DFT results

NbGa (001) surface (I41/amd, No. 141), 19.7 Å film | TM (remark: doubtful: it includes the strain energy of another functional's geometry) | surface energy γ: 2.7 J/m^2